[scalar-relativistic CCSD(T)] isolated neutral Mo–Sb diatomic system, lowest electronic state found, head-on collision, vs. center-of-mass energy (remark: not checked against measurements): distance of closest approach (at 1 eV) = 2.028 Å, distance of closest approach (at 3 eV) = 1.934 Å, distance of closest approach (at 100 eV) = 1.225 Å, distance of closest approach (at 300 eV) = 0.954 Å, distance of closest approach (at 1000 eV) = 0.705 Å, distance of closest approach (at 3000 eV) = 0.504 Å
[harmonic transition-state theory on r2SCAN+rVV10//rev-vdW-DF2] formation of adsorbed Cp and SiH2 from adsorbed cyclo[CH(SiH2)CHCHCHCH] on silicon-terminated hexagonal MoSi2(10-11) (remark: the same calculation in rev-vdW-DF2 missed its lab check on barriers; no saddle was found on the path): log10 of the forward rate constant in s⁻¹ (200 °C) = 4.7, log10 of the forward rate constant in s⁻¹ (300 °C) = 6.6, log10 of the forward rate constant in s⁻¹ (400 °C) = 7.9, log10 of the backward rate constant in s⁻¹ (300 °C, per site at unit coverages) = 7.6
[optB88-vdW//rev-vdW-DF2] the reaction CoCl* + H* → Co* + HCl* on Si-terminated CoSi2(111) precovered with 8.1 Cl per nm², 1.12 nm² cell (remark: the same calculation in rev-vdW-DF2 missed its lab check on clean surfaces' barriers; the layer rearranges into a higher form than its reference, and a lower one may exist; only an estimate, as no saddle converged): energy of the transition state less that on the clean surface, both relative to the gas = 2.42 eV
[PBEsol on rescaled r2SCAN geometries] Al3Sc in Pm-3m, #221, isolated [100] wire in vacuum, 0.8 nm in diameter,, modeled as a periodic Al9Sc3 cell of 12 atoms (remark: not checked against measurements): excess energy over the bulk crystal (0 K) = 0.977 eV/atom, excess energy per nominal surface area (0 K) = 1.84 J/m²